## non-crystalline InGaZnO4, O atom (bonded to 2 Ga and 1 Zn; 2.93 Å from the defect) at interstitial H (charge -1; as H on metal; nearest metals Ga at 1.6 Å, Zn at 2.0 Å, Ga at 2.8 Å, In at 3.0 Å and Ga at 3.3 Å)
r2SCAN results
remark: such values missed their lab check; a learned potential made the glass; usually not the lowest form at this charge; includes a lasting rearrangement of the glass; the sign means little, as η is near 1
nuclear quadrupole coupling constant C_Q of ¹⁷O: -4.12 MHz
quadrupolar asymmetry parameter ηQ: 0.98